Calculated properties

[r2SCAN+rVV10] Br1 Ce1 I1 (P63/mmc, no. 194): volume = 36.1 Å³/atom
[r2SCAN+rVV10] Al1 Sb4 Sr4 (P42/nmc, no. 137): volume = 34.7 Å³/atom